{"compound": "reaction Ir(EtCp)(cod)* → Ir(EtCp)* + cod* on Ir(111) precovered with 3.7 CO per nm²", "system": "1.61 nm² cell, cod: 1,5-cyclooctadiene", "method": "harmonic transition-state theory on rev-vdW-DF2", "remark": "this method missed its lab check on clean surfaces' barriers; the barrier may be too high, as the path starts above the reactants' lowest state; a lower path, on which other bonds change too, may exist; DFT didn't follow the whole path; may be too fast, as any rise to the separated fragments isn't counted", "log10 of the forward rate constant in s⁻¹ (200 °C)": -5.2, "log10 of the forward rate constant in s⁻¹ (300 °C)": -1.9, "log10 of the forward rate constant in s⁻¹ (400 °C)": 0.4, "log10 of the reaction probability per collision from the gas (300 °C, if the layer doesn't block it)": -8.0}
{"compound": "the reaction CH2CHCHO* + O* → CH2CHCO* + OH* on Ni(111)", "method": "harmonic transition-state theory on rev-vdW-DF2", "remark": "this method missed its lab check on barriers", "log10 of the forward rate constant in s⁻¹ (200 °C, per site at unit coverages)": 0.5, "log10 of the forward rate constant in s⁻¹ (300 °C, per site at unit coverages)": 2.8, "log10 of the forward rate constant in s⁻¹ (400 °C, per site at unit coverages)": 4.3, "log10 of the backward rate constant in s⁻¹ (300 °C, per site at unit coverages)": 3.5}
{"compound": "reaction Rh(hfac)(CO)2* → Rh(CF3C(O)CC(CF3)O)(CO)2* + H* on Rh(211) precovered with 11.2 B per nm²", "system": "1.78 nm² cell, hfac: hexafluoroacetylacetonate", "method": "harmonic transition-state theory on RPBE//rev-vdW-DF2", "remark": "the surface itself rearranges; may be too fast, as any rise to the separated fragments isn't counted", "log10 of the forward rate constant in s⁻¹ (200 °C)": -1.8, "log10 of the forward rate constant in s⁻¹ (300 °C)": 0.8, "log10 of the forward rate constant in s⁻¹ (400 °C)": 2.5, "log10 of the reaction probability per collision from the gas (300 °C)": -13.8}
{"compound": "reaction HiPr-amd* → iPr-amd* + H* on Al-terminated Ni2Al3(10-11)", "system": "HiPr-amd: N,N'-diisopropylacetamidine, iPr-amd: N,N'-diisopropylacetamidinate", "method": "harmonic transition-state theory on r²SCAN+rVV10//rev-vdW-DF2", "remark": "the same calculation in rev-vdW-DF2 missed its lab check on barriers", "log10 of the forward rate constant in s⁻¹ (200 °C)": 4.3, "log10 of the forward rate constant in s⁻¹ (300 °C)": 5.9, "log10 of the forward rate constant in s⁻¹ (400 °C)": 7.1, "log10 of the backward rate constant in s⁻¹ (300 °C, per site at unit coverages)": -2.0, "log10 of the reaction probability per collision from the gas (300 °C)": 0.0}
{"compound": "reaction Al(hfac)(CH3)2* → Al(hfac)(CH3)* + CH3* on Al/Cu-terminated θ-CuAl2(101)", "system": "hfac: hexafluoroacetylacetonate", "method": "harmonic transition-state theory on r²SCAN+rVV10//rev-vdW-DF2", "remark": "the same calculation in rev-vdW-DF2 missed its lab check on barriers; the barrier may be far too high, as the top wasn't joined to the reactant; no saddle, as the path falls straight to the products", "log10 of the forward rate constant in s⁻¹ (200 °C)": 6.1, "log10 of the forward rate constant in s⁻¹ (300 °C)": 7.2, "log10 of the forward rate constant in s⁻¹ (400 °C)": 7.9, "log10 of the backward rate constant in s⁻¹ (300 °C, per site at unit coverages)": 2.2, "log10 of the reaction probability per collision from the gas (300 °C)": 0.0}
{"compound": "reaction Si2H6* → 2 SiH3* on Si-terminated tetragonal MoSi2(112) precovered with 2.4 (CH3)3CN per nm²", "system": "1.65 nm² cell", "method": "harmonic transition-state theory on r²SCAN+rVV10//rev-vdW-DF2", "remark": "the same calculation in rev-vdW-DF2 missed its lab check on clean surfaces' barriers", "log10 of the forward rate constant in s⁻¹ (200 °C)": -2.3, "log10 of the forward rate constant in s⁻¹ (300 °C)": -0.1, "log10 of the forward rate constant in s⁻¹ (400 °C)": 1.5, "log10 of the backward rate constant in s⁻¹ (300 °C, per site at unit coverages)": -5.0, "log10 of the reaction probability per collision from the gas (300 °C, if the layer doesn't block it)": -12.5}
{"compound": "reaction Ru(cod)(CO)3* → Ru(cod)(CO)2* + CO* on Ru(0001) precovered with 1.3 cod per nm²", "system": "1.59 nm² cell, cod: 1,5-cyclooctadiene", "method": "harmonic transition-state theory on optB88-vdW//rev-vdW-DF2", "remark": "the same calculation in rev-vdW-DF2 missed its lab check on clean surfaces' barriers; an adsorbed state may be short-lived; no saddle, as the path falls straight to the products; may be too fast, as any rise to the separated fragments isn't counted", "log10 of the forward rate constant in s⁻¹ (200 °C)": 13.0, "log10 of the forward rate constant in s⁻¹ (300 °C)": 13.1, "log10 of the forward rate constant in s⁻¹ (400 °C)": 13.1}
{"compound": "the reaction Mo(CH2CHCH2)Cp(CO)2* → Mo(CH2CHCH2)Cp(CO)* + CO* on Mo(321) precovered with 10.8 H per nm²", "system": "1.67 nm² cell", "method": "harmonic transition-state theory on r²SCAN+rVV10//rev-vdW-DF2", "remark": "the same calculation in rev-vdW-DF2 missed its lab check on clean surfaces' barriers; an adsorbate's ring lies on the surface, and has nearly left its metal; the saddle has no imaginary mode on a rigid slab; may be too fast, as any rise to the separated fragments isn't counted", "log10 of the forward rate constant in s⁻¹ (200 °C)": 8.8, "log10 of the forward rate constant in s⁻¹ (300 °C)": 9.7, "log10 of the forward rate constant in s⁻¹ (400 °C)": 10.3}
{"compound": "reaction AlCpCl* → AlCl* + (Cp)* on Al/Cu-terminated η2-CuAl(001) (axes b < c < a)", "method": "harmonic transition-state theory on optB88-vdW//rev-vdW-DF2", "remark": "the same calculation in rev-vdW-DF2 missed its lab check on barriers", "log10 of the forward rate constant in s⁻¹ (200 °C)": 9.3, "log10 of the forward rate constant in s⁻¹ (300 °C)": 9.7, "log10 of the forward rate constant in s⁻¹ (400 °C)": 10.1, "log10 of the backward rate constant in s⁻¹ (300 °C, per site at unit coverages)": 6.8}
{"compound": "reaction Ni(dmap)2* → Ni(CH3N(CH3)CH2C(CH3)O)(dmap)* + H* on Al/Ni-terminated NiAl(110) precovered with 1.2 dmap per nm²", "system": "1.64 nm² cell, dmap: 1-dimethylamino-2-propoxide", "method": "harmonic transition-state theory on RPBE//rev-vdW-DF2", "remark": "the layer has a lower arrangement that the search missed; the search may have missed a lower arrangement of the layer; may be too fast, as any rise to the separated fragments isn't counted; the reactant is unbound in this method, so this means little", "log10 of the forward rate constant in s⁻¹ (200 °C)": -0.5, "log10 of the forward rate constant in s⁻¹ (300 °C)": 2.0, "log10 of the forward rate constant in s⁻¹ (400 °C)": 3.7}
{"compound": "breakdown of CCHCHCCO already adsorbed on platinum (111) into CCHCHC* and CO*", "method": "harmonic transition-state theory on rev-vdW-DF2", "remark": "this method missed its lab check on barriers", "log10 of the forward rate constant in s⁻¹ (200 °C)": 5.0, "log10 of the forward rate constant in s⁻¹ (300 °C)": 6.4, "log10 of the forward rate constant in s⁻¹ (400 °C)": 7.4, "log10 of the backward rate constant in s⁻¹ (300 °C, per site at unit coverages)": 0.0}
{"compound": "conversion of the ring species cyclo[C(CH2CH3)(SiI3)CHCHCHCH]* to cyclo[C(CH2CH3)(SiI2)CHCHCHCH]* with release of I* onto Co/Si-terminated CoSi2(110)", "method": "harmonic transition-state theory on RPBE//rev-vdW-DF2", "remark": "further bonds break past the saddle; the reactant is unbound in this method, so this means little", "log10 of the forward rate constant in s⁻¹ (200 °C)": 8.8, "log10 of the forward rate constant in s⁻¹ (300 °C)": 9.6, "log10 of the forward rate constant in s⁻¹ (400 °C)": 10.1}
{"compound": "the reaction cyclo[CH(SiCl)CHCHCHCH]* → cyclo[CH(Si)CHCHCHCH]* + Cl* on Si-terminated Mo5Si3(110)", "method": "harmonic transition-state theory on optB88-vdW//rev-vdW-DF2", "remark": "the same calculation in rev-vdW-DF2 missed its lab check on barriers", "log10 of the forward rate constant in s⁻¹ (200 °C)": 4.0, "log10 of the forward rate constant in s⁻¹ (300 °C)": 5.5, "log10 of the forward rate constant in s⁻¹ (400 °C)": 6.5, "log10 of the backward rate constant in s⁻¹ (300 °C, per site at unit coverages)": 3.6}
{"compound": "the reaction Ni(CO)* → Ni* + CO* on Ni/Si-terminated NiSi(010) (axes b < a < c)", "method": "harmonic transition-state theory on r²SCAN+rVV10//rev-vdW-DF2", "remark": "the same calculation in rev-vdW-DF2 missed its lab check on barriers; the surface itself rearranges; no saddle was found on the path", "log10 of the forward rate constant in s⁻¹ (200 °C)": 7.4, "log10 of the forward rate constant in s⁻¹ (300 °C)": 8.5, "log10 of the forward rate constant in s⁻¹ (400 °C)": 9.2, "log10 of the backward rate constant in s⁻¹ (300 °C, per site at unit coverages)": 13.1}
{"compound": "the reaction Ru(dmbd)* → Ru(CH3C(CH)C(CH2)CH3)* + H* on Al/Ru-terminated RuAl(110)", "system": "dmbd: 2,3-dimethylbutadiene", "method": "harmonic transition-state theory on r²SCAN+rVV10//rev-vdW-DF2", "remark": "the same calculation in rev-vdW-DF2 missed its lab check on barriers; the barrier may be too low, as DFT didn't follow the whole path; the slab's lower magnetic state isn't used", "log10 of the forward rate constant in s⁻¹ (200 °C)": 6.8, "log10 of the forward rate constant in s⁻¹ (300 °C)": 7.8, "log10 of the forward rate constant in s⁻¹ (400 °C)": 8.5, "log10 of the backward rate constant in s⁻¹ (300 °C, per site at unit coverages)": 5.1}
{"compound": "reaction Ti(N(CH3)2)2Cl2* → Ti(N(CH3)2)2Cl* + Cl* on Si-terminated C54-TiSi2(111) precovered with 17.6 Ti per nm²", "system": "1.36 nm² cell", "method": "harmonic transition-state theory on RPBE//rev-vdW-DF2", "remark": "the program warned about an electronic state; an adsorbed state may be short-lived; it may split as it lands; may be too fast, as any rise to the separated fragments isn't counted", "log10 of the forward rate constant in s⁻¹ (200 °C)": 12.1, "log10 of the forward rate constant in s⁻¹ (300 °C)": 12.4, "log10 of the forward rate constant in s⁻¹ (400 °C)": 12.5}
{"compound": "the reaction HfH(cyclo[CCHCHCHCH])CpCl* → HfH(cyclo[CCHCHCHCH])(Cp)* + Cl* on Hf/N-terminated HfN(100)", "method": "harmonic transition-state theory on r²SCAN+rVV10//rev-vdW-DF2", "remark": "the same calculation in rev-vdW-DF2 missed its lab check on barriers", "log10 of the forward rate constant in s⁻¹ (200 °C)": 10.0, "log10 of the forward rate constant in s⁻¹ (300 °C)": 10.4, "log10 of the forward rate constant in s⁻¹ (400 °C)": 10.7, "log10 of the backward rate constant in s⁻¹ (300 °C, per site at unit coverages)": 10.7}
{"compound": "the reaction TiF4* → TiF3* + F* on Si/Ti-terminated Ti5Si3(0001)", "method": "harmonic transition-state theory on optB88-vdW//rev-vdW-DF2", "remark": "the same calculation in rev-vdW-DF2 missed its lab check on barriers; the program warned about an electronic state; the saddle has no imaginary mode on a rigid slab", "log10 of the forward rate constant in s⁻¹ (200 °C)": 12.2, "log10 of the forward rate constant in s⁻¹ (300 °C)": 12.3, "log10 of the forward rate constant in s⁻¹ (400 °C)": 12.3, "log10 of the backward rate constant in s⁻¹ (300 °C, per site at unit coverages)": 2.3}